DFT results

Task: estimate the ωB97M-V/SMD//B3LYP-D4 with no outer waters result for [Cu(C2H3N3)2(H2O)3]²⁺ in aqueous solution (square pyramidal, doublet, ligand bound by 2 ring N, protonated at ring N ×2; ligand, in any protonation state: 1,2,4-triazole).
Answer: IAO partial charge of Cu 1.41 e, mean intrinsic atomic orbital charge per 1,2,4-triazole ligand 0.19 e, mean q_IAO per H₂O ligand 0.07 e, highest IAO charge on any H atom 0.440 e and spin population ρs(Cu) 0.75